TaNbCl8 (C2) by an optimally tuned hybrid (PBE-based, with a spin-orbit correction) => computed excess of the least direct gap over the band gap, by the optimally tuned hybrid 0.03 eV